Q: What does PET-OMat-S (machine-learned potential) give for Ca2PH in P3m1?
A: The minimum optical phonon frequency ω_min at the Γ point (imaginary modes negative) is 145.1 1/cm.